Calculated properties

[r2SCAN] Ta2CN (P-6m2), (11-20) surface, 7.4 Å film: average nearest-neighbour interatomic distance = 2.136 angstrom, slab thickness d between the centres of the outermost atoms = 5.729 angstrom, separation of the closest pair of atoms = 2.020 angstrom
[r2SCAN] orthorhombic TaVB3(001) surface (Cmcm), 4.6 Å thick layer: average nearest-neighbour interatomic distance = 1.982 angstrom, slab thickness d between the centres of the outermost atoms = 3.121 angstrom, separation of the closest pair of atoms = 1.743 angstrom